Computed values

When GdScO3 (Pnma) is calculated with rVV10, the spin moment of Gd is 6.78 μB.
We ran optB88-vdW on GdCd4O(BO3)3 (Cm) and found that its spin moment of Gd is 6.78 μB.
When K3GdF6 (P21/c) is calculated with vdW-DF3-opt2, the spin moment of Gd is 6.78 μB.
We ran r2SCAN+D3 on GdCOB (Cm) and found that its spin moment of Gd is 6.84 μB.
We ran DFT (PBEsol) on GdScS3 (Pnma) and found that its spin moment of Gd is 6.88 μB.
We ran AM05 on CsGdHgSe3 (Cmcm) and found that its spin moment of Gd is 6.87 μB.
We ran r2SCAN+D4 on barium gadolinium niobate (I4/m) and found that its spin moment of Gd is 6.84 μB.
When gadolinium gallium garnet (Gd3Ga5O12) is calculated with vdW-DF-cx, the spin moment of Gd is 6.83 μB.
When cubic Laves phase GdAl2 is calculated with r2SCAN+D3, the spin moment of Gd is 7.33 μB.
When GdAs (Fm-3m) is calculated with HSEsol, the spin moment of Gd is 7.04 μB.
When C15 GdIr2 is calculated with vdW-DF-cx, the spin moment of Gd is 6.97 μB.
When Ba2GdInSe5 (Cmc21) is calculated with DFT (PBE), the spin moment of Gd is 6.89 μB.